Calculated properties

When Nb-substituted ZrSi2(021) (Si-terminated, one Si → Nb, site depth 0.4 Å) (axes c < a < b, Nb relaxes off the site) is calculated with r2SCAN+rVV10 on rescaled rev-vdW-DF2 geometries (remark: the same calculation in rev-vdW-DF2 missed its lab check on pure metals; metastable, as a structure with a displaced host atom lies lower), the Nb-for-Si substitution energy vs. solid niobium and silicon is 2.34 eV and the segregation energy relative to the equivalent site 5.3 Å below the surface (negative if this site is favored) is -0.27 eV.

When SiHCl2 adsorbed on Ni/Si-terminated NiSi(111) precovered with 1.9 (EtCp) per nm² (periodic surface cell of 1.54 square nanometres) is calculated with rev-vdW-DF2 (remark: this method missed its lab check on clean surfaces), the formation energy referenced to gas-phase HCl, SiH4 and H2 is -2.78 eV.

When one H2O molecule in ZnSnO3 in non-crystalline form (at the minimum-energy site of one simulation cell, centre 1.4 Å from the closest atom of the guest-free glass, closest contact H···O = 1.35 Å) is calculated with PBE0-D3(BJ) on r2SCAN+rVV10 geometries (remark: not checked against measurements; a learned potential made the glass; bonds of the glass change; for the intact gas, which may also react with the glass; the energy may include a settling of the glass), the energy of solution from the gas phase (negative if energetically favourable) is -0.46 eV.

When tetragonal (P42/nmc) HfO2 with La on 6.25% of the cation sites and Nb on 6.25% of the cation sites (clamped to the polar phase's (001) plane at -2% biaxial strain, in its own lowest orientation, one quasi-random Hf28La2Nb2O64 cell) is calculated with GGA-PBEsol (remark: the same calculation in r2SCAN+rVV10 missed its lab check; the tetragonal cell is distorted, and is tetragonal only on average), the total energy difference with respect to the Pca2_1 ferroelectric film is 14.8 meV per formula unit.

When a ferroelectric Pca2_1 Hf0.5Zr0.5O2(111) film sandwiched between Ru(0001) electrodes under short-circuit conditions (6 cation planes thick, ordered alloy, hcp Ru strained to fit the film, abrupt single-domain model, polarization counted from cubic fluorite, with Hf in place of all the outermost cations at its top interface, at the bottom electrode) is calculated with PBEsol on r2SCAN+rVV10 geometries (remark: the same calculation in r2SCAN+rVV10 missed its lab check; includes any change in the interface's bonding), the change in electron Schottky barrier height on polarization reversal (P away from minus toward the electrode) is -0.20 eV.

When gaseous GeCl4(py) (name: tetrachloro(pyridine)germanium) is calculated with G0W0@ωB97X-D3(BJ)//ωB97X-D3(BJ), the binding energy of the occupied level numbered 7 from the HOMO, degenerate sets counted once is 12.1 eV, the binding energy of the occupied level numbered 8 from the HOMO, degenerate sets counted once is 12.3 eV, the binding energy of the occupied level numbered 9 from the HOMO, degenerate sets counted once is 13.5 eV, the binding energy of the occupied level numbered 10 from the HOMO, degenerate sets counted once is 13.9 eV, the binding energy of the occupied level numbered 11 from the HOMO, degenerate sets counted once is 14.1 eV and the binding energy of the occupied level numbered 12 from the HOMO, degenerate sets counted once is 14.7 eV.

We ran r2SCAN+rVV10 on a surface Si atom (bonded to O and 2 C, and to O of the adsorbate; 1.8 Å below the adsorbate-free surface's top heavy atom) beside reacted MeCHO (turned into C3H7O (with CH3 from the slab, on Si)) on amorphous SiO2 with 2.1 OSiMe3 and 2.1 OH per nm² (coverage 0.69 per nm²) (remark: one small patch, and a learned potential made the glass; the surface is metastable, as it has a lower form; other products may be lower) and found that its length of the Si–O bond is 1.65 angstrom, its minimum bond distance r_min(Si–C) is 1.84 angstrom, its Si-C bond length (max) is 1.86 angstrom and its bond length between surface Si and adsorbate O is 1.64 angstrom.

When the reaction Ni(CO)4* → Ni(CO)3* + CO* on Al-terminated NiAl(100) is calculated with harmonic transition-state theory on rev-vdW-DF2 (remark: this method missed its lab check on barriers; it probably has a faster way to split; no saddle, as the path falls straight to the products), the log10(kf/s⁻¹) at 200 °C is 13.0, the log10(kf/s⁻¹) at 300 °C is 13.1, the log10(kf/s⁻¹) at 400 °C is 13.1, the log10(k_rev/s⁻¹) at 300 °C, per site at unit coverages is 3.1 and the log10 of the fraction of gas-phase collisions with the surface that lead to reaction at 300 °C is 0.0.